GeSiO4 [P3121], N-for-O substitution, 6c position, (x, y, z) = (0.13, 0.72, 0.79) by HSE06 hybrid DFT => (+/0) charge transition level above the VBM 1.35 eV, (+/0) charge transition level below the CBM 5.16 eV, (0/-) charge transition level above the VBM 3.55 eV, (0/-) charge transition level below the CBM 2.95 eV